{"compound": "MoSi₂", "space_group": "#139", "system": "cleavage through a sheet of Ti on Mo sites in the (001) plane, C11b structure, 2.44 Ti per nm² or 1 per 4 primitive cells of the plane, neutral cell, cut between atomic planes 1.33 Å apart, with Si outermost on both sides", "method": "r²SCAN+rVV10 on r²SCAN geometries", "remark": "not checked against measurements", "change in work of separation per Ti solute atom vs. the undoped crystal, without surface relaxation [eV]": -0.52, "maximum traction under rigid separation (estimated at the r2SCAN peak-traction opening) [GPa]": 34.7, "peak traction change Δσ_max/σ_max,0 relative to the pure crystal (estimated at the r²SCAN peak opening) [%]": -4.4}